Calculated properties

Crystal; Symmetry; System; Functional; Remark; Result; experiment
In7P2As2Sb3; R3m; ε_[0001] = -2.4%, uniaxial; PBEsol; -; V/N 29.7 Å3/atom; -
HfCuAl; P4/nmm; -; HSE06; -; formation enthalpy -0.26 eV per atom; -
rhombohedral Ni3Se2; R32; -; HSE06; doubtful: it includes the strain energy of another functional's geometry; formation enthalpy -0.31 eV per atom; formation enthalpy = -179.5 kJ/mol (298.15 K, direct reaction calorimetry)
VWAuPt; Pmmm; on the lattice of VWRhPt; r2SCAN; -; lowest q = 0 optical phonon frequency ν_opt (minus sign if imaginary) 90.56 cm-1; -
BaGd2O3; C2/m; -; r2SCAN; -; net magnetic moment μ 0.00 μB per atom; -
SnGeSi; P-3m1; biaxial ε_∥ = +1.5%, (0001) plane; r2SCAN; -; (0001) out-of-plane strain -0.572 %; -
CaPdAuGa; R3m; -; r2SCAN; -; formation enthalpy -0.67 eV per atom; -
K2SrPb2Se4; C2/m; -; HSE06; without LO-TO splitting; ω_max(Γ) 180 cm-1; -
Ba3MgN2O; P4/mmm; -; SevenNet-0 (machine-learned potential); without LO-TO splitting; ω_max(Γ) 627 cm-1; -
YMo2B6; P6/mmm; -; optB86b-vdW; -; V/N 9.6 Å3/atom; -
hexagonal molybdenum phosphide; -; -; r2SCAN; -; product of resistivity and electron mean free path along the c direction 9.185 10⁻¹⁶ Ω m²; -
In2GaN3; P-3m1; ε_[0001] = +1.5%, uniaxial; PET-OMat-S+D3(BJ) (machine-learned potential); -; V/N 11.8 Å3/atom; -
TaRhNiAu; I-4m2; -; MACE-MPA-0 (machine-learned potential); -; "C44 138.1 GPa; ν (Hill average) 0.327; isotropic aggregate V_P 5.056 km s⁻¹; polycrystalline transverse sound velocity 2.564 km s⁻¹; Θ_D (elastic) 347.3 K"; -
Zn3Cd2In2S8; F222; -3.6% biaxial strain in the (001) plane, other dimensions held; LDA; -; "energy relative to the unstrained structure 25.09 meV/atom; ⟨σ_∥⟩ (tension positive) -5.513 GPa"; -
TaRhPt2; P4/mmm; -; PBEsol; doubtful; ρλ perpendicular to the c-axis 39.19 10⁻¹⁶ Ω m²; -
Y2PtCuAl4; Amm2; -; PET-MAD-S 1.6 (machine-learned potential); -; lowest q = 0 optical phonon frequency ν_opt (minus sign if imaginary) 99.08 cm-1; -
In2BNAs2; Cm; on the lattice of In2BNP2; PET-OMat-S (machine-learned potential); -; lowest q = 0 optical phonon frequency ν_opt (minus sign if imaginary) 41.94 cm-1; -
V2Pd2C; R-3m; -; HSE06; -; formation enthalpy -0.50 eV per atom; -
strontium hexafluoroplumbate (SrPbF6); Fm-3m; -; HSE06; -; computed electronic band gap 6.10 eV; -
Mo3AsP2; P-6m2; -; LDA; -; DOS near E_F (about ±0.2 eV) 0.429 states/eV per atom; -
sodium tellurate (Na2TeO4); I-42m; -; HSE12s; -; computed smallest direct gap 5.294 eV; -
In3Ga2AlP2As4; P1; -; r2SCAN; -; m_e* 0.08 m_0; -
D022-MgAl3; -; -; r²SCAN+rVV10; -; V/N 17.3 Å3/atom; -
NbVMo2; Fm-3m; -; r2SCAN; -; "DOS near E_F (about ±0.2 eV) 0.651 states/eV per atom; mean Fermi velocity ⟨v_F⟩ 6.839 10⁵ m/s; directionally averaged bare plasma frequency 7.754 eV; mean ρ_0 × λ over crystal directions 6.567 10⁻¹⁶ Ω m²"; -
Rb2PbCd2Se4; C2/m; ε_[010] = +2%, uniaxial; WC; -; V/N 30.2 Å3/atom; -
Hf2SnGeO8; Cmmm; -; rSCAN; -; m_h* (harmonic average over directions) 1.732 m_0; -
Zr3W3Ge2Si; P-62m; -; r2SCAN; -; DOS near E_F (about ±0.2 eV) 0.967 states/eV per atom; -
Cu3SeF2; Immm; -; r2SCAN; without LO-TO splitting; ω_max(Γ) 307 cm-1; -
Ba2LaTaO6; R-3; -; r2SCAN; -; lowest q = 0 optical phonon frequency ν_opt (minus sign if imaginary) 32.29 cm-1; -
Zr4Nb4Al3Ga; Amm2; -; PBEsol; -; "DOS near E_F (about ±0.4 eV) 0.810 states/eV per atom; maximum phonon frequency at Γ (simulation cell) 337.5 cm-1"; -
Cd4S3Te; P3m1; -; r2SCAN; -; m_h* (harmonic average over directions) 0.271 m_0; -
Sr2MnSnO6; I4/m; biaxial ε_∥ = -2.4%, (001) plane; HSE06; -; net magnetic moment μ 0.30 μB per atom; -